Simulation summary

Calculations on the (101) face of ZnTi₅Sb₂ [I4/mcm] (t_film = 6.9 Å) with LDA yield a density of states within about 0.2 eV of the Fermi level of 1.303 states/eV per atom.